DFT results

Calculations on Sc_Al (site 2 of 2) in SrAl4O7 in C2/c (1 in every 8 substituted) with PBEsol yield an energy of substitution of -0.41 eV. With PET-OMat-S (machine-learned potential), we obtain for Cu_Ti in L12 TiPt3 in Pm-3m (1 in every 8 substituted) an energy of substitution of 2.06 eV. Calculations on In substituting for Cr in Cr3Si in Pm-3n (1 in 24) with LDA (remark: doubtful: it includes the strain energy of another functional's geometry) yield an energy of substitution of 4.04 eV. With r²SCAN, we obtain for Ag_Pb (site 2 of 3) in Pb6CdTe7 in I4/mmm (1 in every 12 substituted) an energy of substitution of 1.60 eV. Calculations on Cu_Zn in Ba2ZnSi3 in Fmmm (1 in every 4 substituted) with r2SCAN-L (remark: doubtful: it includes the strain energy of another functional's geometry) yield an energy of substitution of -0.10 eV. Calculations on Cr_V (site 2 of 3) in Ba5V5O14 in P-3m1 (1 in every 5 substituted) with r²SCAN yield an energy of substitution of 1.05 eV. With HSE06+D3(BJ), we obtain for B_Se (site 2 of 2) in epsilon-InSe (1 in every 16 substituted) (remark: doubtful: it includes the strain energy of another functional's geometry) an energy of substitution of 5.20 eV. Calculations on Sb_Mo (3-fold site) in MoReS3Te in Pm (1 in every 4 substituted) with HSE06 (remark: doubtful: it includes the strain energy of another functional's geometry) yield an energy of substitution of 3.50 eV. Calculations on Ga substituting for Al in LaAlO3 in Imma (1 in 12) with r2SCAN+SOC yield an energy of substitution of 3.37 eV. With SevenNet-l3i5 (machine-learned potential), we obtain for Pb_Bi (4-fold site) in Ba2Pd4SbBi3 in C222 (1 in every 9 substituted) an energy of substitution of 0.12 eV. Calculations on Pt_Pd in Hf4PdGa in P4/mcc (1 in every 4 substituted) with r2SCAN+SOC (remark: doubtful: it includes the strain energy of another functional's geometry) yield an energy of substitution of -1.06 eV. Calculations on F_O (2-fold site) in ZnP2O4H4 in Pmma (1 in every 16 substituted) with r2SCAN+rVV10 yield an energy of substitution of 2.32 eV.